DFT results

Task: estimate the r2SCAN result for rhombohedral SnAg6F12 (space group R-3).
Answer: theoretical energy band gap 0.0 eV

Task: estimate the r2SCAN result for orthorhombic ScSrAsH2 (space group Cmcm) (remark: may be too low, without LO-TO splitting).
Answer: phonon cut-off frequency ν_max 1232 cm^-1